Calculated properties

Within r2SCAN, with a whole hole, Mg2Ge3O8 [C2/m, No. 12] (element: O, hole: whole) is found to have a first-inflection energy of the oxygen K absorption edge with a full 1s core hole of 533.5 eV, a position of the first O K-edge XANES peak (full core hole) of 534.1 eV, a X-ray absorption cross section at the first maximum of the oxygen K edge in the full-core-hole approximation of 1.371 Mb and an O K-edge XANES main peak position with a full core hole of 534.1 eV.